DFT results

With r2SCAN-D4//ωB97X-D3(BJ), we obtain for the product complex of the gas-phase abstraction Co(tmeda)Cl2 + O → Co(CH3N(CH2)CH2CH2N(CH3)CH3)Cl2 + OH (quartet; tmeda: tetramethylethylenediamine) (remark: not checked against measurements) an enthalpy at 298 K relative to the separated reactants of -327.1 kJ/mol.